Density: theory against experiment

Cs2Hg3Sn2S8 (P-1). Calculations give 4.942 g/cm³ with r²SCAN, 4.7 g/cm³ with HSE and 5.19 g/cm³ with r²SCAN+rVV10. In the lab it is 5.207 g/cm³ (triclinic, from X-ray cell).

Na2Si2O5 (P21/c). Calculations give 2.59 g/cm³ with r²SCAN. In the lab it is 2.56 g/cm³ (β, direct density measurement).

UGa2 (P6/mmm). Calculations give 9.82 g/cm³ with r²SCAN and 10.05 g/cm³ with GGA-PBE. In the lab it is 10.3 g/cm³ (AlB2 type, 298 K, X-ray density, X-ray diffraction).

La2Mo3O12 (C2/c). Calculations give 4.87 g/cm³ with r²SCAN+U, 4.82 g/cm³ with HSE, 4.89 g/cm³ with r²SCANh and 4.87 g/cm³ with r²SCAN. In the lab it is 4.77 g/cm³ (given as specific gravity).

Tl-2212 (Tl2Ba2CaCu2O8). Calculations give 7.322 g/cm³ with r²SCAN and 7.04 g/cm³ with r²SCAN+U. Experiment gives 7.46 g/cm³.

trirutile MgSb2O6. Calculations give 6.05 g/cm³ with r²SCANh, 5.927 g/cm³ with GGA-PBEsol, 5.75 g/cm³ with GGA-PBE, 6.03 g/cm³ with r²SCAN+U+rVV10, 6.03 g/cm³ with r²SCAN+rVV10, 6.02 g/cm³ with HSE and 5.99 g/cm³ with r²SCAN. In the lab it is 5.99 g/cm³ (byströmite, calculated from X-ray cell) and 5.7 g/cm³ (bystromite).

PS (C2/c). Calculations give 2.109 g/cm³ with HSE06+D3. Measurements give 2.22 g/cm³ (α).

CsPbBr3 (Pnma). Calculations give 5.32 g/cm³ with HSE06+D3 and 5.615 g/cm³ with LDA. In the lab it is 4.86 g/cm³ (orthorhombic) and 4.87 g/cm³ (orthorhombic, 300 K).

Cu (Fm-3m). Calculations give 8.799 g/cm³ with GGA-PBE, 9.35 g/cm³ with r²SCAN+D4, 9.34 g/cm³ with r²SCAN+rVV10, 9.22 g/cm³ with r²SCAN, 9.303 g/cm³ with GGA-PBEsol and 9.688 g/cm³ with LDA. In the lab it is 8.92 g/cm³ (annealed).

α-Cu3V2O8 (P-1). Calculations give 4.5 g/cm³ with r²SCAN, 4.59 g/cm³ with r²SCAN+U+rVV10, 4.5 g/cm³ with r²SCAN+U, 4.62 g/cm³ with r²SCAN+rVV10 and 4.52 g/cm³ with r²SCANh. In the lab it is 4.5 g/cm³ (mcbirneyite, calculated from X-ray cell).

gadolinite (Y2Be2FeSi2O10). Calculations give 4.39 g/cm³ with r²SCAN+U, 4.4 g/cm³ with HSE and 4.4 g/cm³ with r²SCAN. Measurements give 4.25 g/cm³ (gadolinite-(Y)) and 4.44 g/cm³ (gadolinite, calculated from X-ray cell).

EuNi5 (P6/mmm). Calculations give 9.02 g/cm³ with r²SCAN, 8.76 g/cm³ with GGA-PBE and 9.246 g/cm³ with GGA-PBEsol. Experiment gives 8.96 g/cm³ (CaCu5 type, X-ray density from lattice constants).